With transition-state theory on RPBE//r²SCAN+rVV10, we obtain for the etch step (*N)2SiF2 + HF(g) → (*N)SiF3 + *NH (HF breaking the Si-N back bond; once the site has reacted with 1 HF) on amorphous Si$_3$N$_4$ surface terminated with 4.3 NH$_2$ and 4.3 NH per nm² (at the Si that starts bonded to F at 1.59, F at 1.60, N at 1.72 and N at 1.73 Å, whose 1.72 Å bond breaks, 1.16 nm² cell) (remark: r2SCAN+rVV10 missed its lab check on barriers; its edge-sharing tetrahedra may be unusually reactive; one patch of a glass that a learned potential made; one site of one small amorphous model; the surface is metastable, as it has a lower form) a log10 of the rate of crossing the barrier in s⁻¹ (from the gas at 1 Torr, per free site, 250 °C) of -6.6, a log10 of the rate of crossing the barrier in s⁻¹ (from the gas at 1 Torr, per free site, 600 °C) of -2.9, a log10 of the rate constant of crossing the barrier in s⁻¹ (from the adsorbed state, 25 °C) of -9.5, a log10 of the rate constant of crossing the barrier in s⁻¹ (from the adsorbed state, 250 °C) of -0.1 and a log10 of the rate constant of crossing the barrier in s⁻¹ (from the adsorbed state, 600 °C) of 5.0.
Calculations on a single Pd adatom at a close-packed step on vicinal Mo(110) with transition-state theory on RPBE with r²SCAN+rVV10's prefactor (remark: the same calculation in r2SCAN+rVV10 missed its lab check on barriers) yield a rate per path of descending the step by a hop (25 °C) of 15 s⁻¹, a rate per path of descending the step by a hop (100 °C) of 2400 s⁻¹, a rate per path of descending the step by a hop (250 °C) of 800000 s⁻¹ and a rate per path of descending the step by a hop (400 °C) of 2e+07 s⁻¹.